Formula  Symmetry  Case  Theory  Remark  VBM depth below vacuum [eV]
HgPF₆Br  P1  sheet, 1 layer  PBEsol+D3  doubtful  9.83
chromium selenide bromide  P3m1  sheet, 3 layers  rVV10  doubtful  4.96
β-silyl rubidium  -  (0 1 0)-oriented surface, 13.4 Å film  HISS+SOC  -  4.58
Ga₂TeSe  P6₃mc  sheet, 2 layers  LDA  doubtful  5.69